At the DFT-r2SCAN level, a dilute Ir solute in LaNiSn (space group Pnma) (remark: it replaces Ni; with a chemical potential of -0.09 eV for the replaced atom) shows an impurity solution energy relative to its pure element of -0.57 eV. According to r²SCAN+rVV10, the (010) surface of Nd(NH2SO3)3·2H2O (space group P-1) (ending in 3 H over NH2O, O, N, O, H, HSO, O, S, O and NHSO, from the bulk band edges) (remark: 4f levels left out) has an ionization energy of 7.25 eV. According to r²SCAN with HSE06 band edges, a Se vacancy in RuAsSe (space group P21) (2a (0.35, 0.88, 0.88)) (remark: further charges may be stable) has an acceptor ionization energy (0/−) of 1.25 eV, a (0/−) defect level below the bottom of the conduction band of 0.44 eV, a (−/2−) defect level above the top of the valence band of 1.29 eV and a (−/2−) defect level below the bottom of the conduction band of 0.40 eV. At the r²SCAN+rVV10 level, Y3ScC2 (space group C2/m) shows an E_exf of 116.6 meV/Å², a per-atom exfoliation energy of 422 meV atom⁻¹, a monolayer DOS at E_F of 0.46 per eV per atom, a work function W of the 2D sheet of 3.77 eV and a net magnetisation M of the isolated layer of 1.7 μB per formula unit. According to r²SCAN with HSE06 band edges, an O vacancy in alpha-LiAlSi2O6 (Wyckoff position 8f (0.13, 0.27, 0.7)) (remark: further charges may be stable) has a (2+/0) defect level above the top of the valence band of 3.81 eV and a (2+/0) defect level below the bottom of the conduction band of 3.73 eV. According to DFT-r2SCAN, the (1 1 0) face of PuIn3 (space group Pm-3m) (terminated by 2 In over PuIn) has a workfunction of 4.03 eV. At the DFT-r2SCAN level, the (111) surface of NaTl-type LiZn (space group Fd-3m) (ending in Li over Zn) shows a Δz of surface Li (positive away from the slab center) of 0.09 Å. At the DFT-HSE06 level, substitutional F on the Se site in Zn4TeSe3 (space group P-43m) shows a (+/−) defect level above the top of the valence band of 1.64 eV and a (+/−) defect level below the bottom of the conduction band of 0.49 eV. According to r²SCAN with HSE06 band edges, Cr on Ga's site in ZnInGaO4 (space group R3m) has a number of unpaired spins in charge state +3 of 0.00, a number of unpaired spins in charge state +2 of 1, a number of unpaired spins in charge state +1 of 2 and a number of unpaired spins in charge state 0 of 3. According to DD-RSH-CAM, a Cu vacancy in wurtz-stannite Cu2MgSiSe4 has an acceptor ionization energy (0/−) of 0.11 eV and a (0/−) defect level below the bottom of the conduction band of 2.80 eV. According to r²SCAN with HSE06 band edges, substitutional Sr on the Ag site in Ag2AlBS4 (space group I-4) (2c position, (x, y, z) = (0, 0.5, 0.25)) has a ZPL for capture of a valence-band hole (initial charge state -1) of 2.82 eV, a lattice reorganization energy λ (h⁺ capture, initial q = -1) of 0.62 eV, a mean phonon energy ħω for hole capture at q = -1 of 26 meV, a classical barrier height E_b for nonradiative h⁺ capture at q = -1 of 1.94 eV, a peak photon energy emitted if hole capture by the -1 charge state is radiative of 2.20 eV and an emission FWHM at 300 K for hole capture in charge state -1 of 0.44 eV. At the r²SCAN+U level, the (1 0 0) face of SrV3O7 (space group Pnma) (terminated by 2 O over O, from the bulk band edges) shows a CBM depth below vacuum of 2.96 eV.